Computed values

When Si diffusing along the Σ11 (113)[1-10] STGB of fcc Cu is calculated with DFT-PBEsol (remark: the same calculation in r2SCAN missed its lab check), the energy of the segregated solute minus that at its most stable site in bulk Cu is -0.09 eV. We ran DFT-r2SCAN on H diffusion along the coincidence interface of Cu(111) with Ta-terminated WC-type TaN(0001) (matched at 4:3 surface cells, rotated by 30°, TaN strained by -0.6% and -0.6%) (remark: this method missed its lab check; an idealized interface) and found that its energy of the segregated solute minus that at its most stable site in bulk Cu is -0.62 eV. We ran RPBE on migration of ruthenium in the plane of the coincidence interface between Cu(111) and the Ti-terminated (111) face of TiN (4:3 supercell match, relative rotation 30°, with the strain (-2.4% and -2.4%) applied to TiN) (remark: the same calculation in r2SCAN missed its lab check; an idealized interface; may depend on the cell's width) and found that its energy of the segregated solute minus that at its most stable site in bulk Cu is -0.90 eV.